First-principles data

At the r2SCAN with HSE06 band edges level, a Lu_Na center in LuNaS2 [#166] (remark: further charges may be stable) shows an ε(+2/+1) − E_v of 3.08 eV, an E_c − ε(+2/+1) of 0.20 eV, an ε(+1/0) − E_v of 3.23 eV and an E_c − ε(+1/0) of 0.05 eV.

At the HSE06 hybrid DFT level, interstitial Mg in CaMgP2O7 [P-1] (remark: further charges may be stable) shows an ε(+2/0) − E_v of 5.25 eV and an E_c − ε(+2/0) of 1.97 eV.

At the r2SCAN+rVV10 with HSE06 band edges level, an O_Te center in 3R-MoTe2 (site 3a at 0 0 0.25, in the growth that favours it most) shows a defect formation energy at the valence band maximum (q = 0) of 1.04 eV and a defect formation energy at the valence band maximum (q = -1) of 2.29 eV.

At the r2SCAN meta-GGA level, a dilute Sc solute in CuPt7 [#225] (remark: it replaces Cu) shows an enthalpy of dissolution per solute atom at saturation of -0.01 eV and a solute misfit volume of 5.2 Å³ per solute atom.

According to r2SCAN with HSE06 band edges, F on S's site in SrCa5S6 [C2/m] (site 8j at 0.24 0.33 0.75) has an ε(+1/0) − E_v of 3.38 eV and an E_c − ε(+1/0) of 0.05 eV.

At the r2SCAN with HSE06 band edges level, a V_S center in In6S7 [#11] (site 2e at 0.24 0.25 0.23, in the growth that favours it most) (remark: further charges may be stable) shows an energy of defect formation with the Fermi level at the gap centre of 1.29 eV.

At the HSE06 hybrid DFT level, the Sr2O2F2(001) surface [#12] (F-terminated, with Sr beneath, from the bulk band edges) shows an E_vac − E_VBM of 5.7 eV.

According to r2SCAN+U, the TaFeSr2O6(010) surface [#14] (terminated by 2 O, with Sr2FeTaO2 beneath, from the bulk band edges) has an E_vac − E_CBM of 3.9 eV.